DFT results

KIBr2 (P63/mmc) by DFT (r2SCAN) → volume 48.6 Å³ per atom